Computed values

Within DFT-r2SCAN, ScGaAl₂N₄ in #111 (ε_biax = +1.5% in the (001) plane) is found to have an out-of-plane strain normal to (001) of -1.861 %.
MgZrIrTl in #216 was studied in DFT (LDA) (remark: without LO-TO splitting), where its maximum zone-center phonon frequency (no LO-TO splitting) equals 283 1/cm.
Bi4Se2S in R-3m was studied in DFT (LDA), where its incompressibility equals 48 GPa.
HgSb2 in I4122 was studied in optB88-vdW, where its average volume per atom equals 33.0 A^3/atom.
Zn₅S₄Se in #82 was studied in DFT-r2SCAN, where its wavenumber of the lowest-lying optical phonon at the Brillouin zone centre (negative if imaginary) equals 90.98 1/cm, its mean κ_lat (T = 300 K) equals 23.51 W m-1 K-1, its in-plane (⊥ c) lattice thermal conductivity at 300 K equals 23.97 W m-1 K-1, its c-axis κ_lat at 300 K equals 22.59 W m-1 K-1 and its κl,avg (300 K, no isotope scattering) equals 25.17 W m-1 K-1.
MgCdS₂ in #160 (+1% [0001] uniaxial strain) was studied in revTPSS, where its average volume per atom equals 24.4 A^3/atom.
As measured, TiN (face-centred cubic, Fm-3m) has a resistivity of 25 μΩ cm (298 K). As measured, TiN (rock-salt, Fm-3m) has a resistivity of 25 μΩ cm. TiN (titanium nitride) in #194 (P63/mmc starting geometry) was studied in DFT-r2SCAN, where its phonon-limited basal-plane resistivity at 300 K equals 24.49 uOhm cm, its 300 K lattice-scattering resistivity along c equals 12.70 uOhm cm, its λe-ph equals 0.725 and its mean free path of electrons at 300 K equals 5.119 nm.
Within PET-OMAD-S (machine-learned potential), CsLuSSe in #160 is found to have an average volume per atom of 28.4 A^3/atom.
Within DD-RSH-CAM, NaRbK₂OI₂ in #107 is found to have a calculated electronic band gap of 4.36 eV.
Within DFT-PBEsol, CrS in P63/mmc (on the lattice of CrSe) is found to have a wavenumber of the lowest-lying optical phonon at the Brillouin zone centre (negative if imaginary) of 108.1 1/cm.
InAl₂N₃ in #44 was studied in DFT-PBEsol, where its wavenumber of the lowest-lying optical phonon at the Brillouin zone centre (negative if imaginary) equals 162.6 1/cm, its mean κ_lat (T = 300 K) equals 80.12 W m-1 K-1 and its κl,avg (300 K, no isotope scattering) equals 80.49 W m-1 K-1.
Within PET-OMat-S (machine-learned potential), MgCrF₆ in #148 (remark: without LO-TO splitting) is found to have a maximum zone-center phonon frequency (no LO-TO splitting) of 623 1/cm.
Within DFT-r2SCAN, CdHgZn₂O₄ in #160 (remark: without LO-TO splitting) is found to have a maximum zone-center phonon frequency (no LO-TO splitting) of 577 1/cm.
Within DFT-PBEsol, AlAgZn in #187 is found to have a density of electronic states g(E) within roughly 0.2 eV on either side of the Fermi level of 0.405 states/eV per atom.
Cs2ZrCl6 in P-3m1 was studied in DFT-r2SCAN (remark: doubtful), where its CBM effective mass equals 2.72 m_0.
Ni₄Ag in #166 (same cell size and shape as Pd₄Ag) was studied in DFT-PBEsol, where its density of electronic states g(E) within roughly 0.2 eV on either side of the Fermi level equals 1.828 states/eV per atom, its degree of spin polarisation around EF equals -78.96 % and its maximum local spin moment equals 0.748 Bohr magnetons.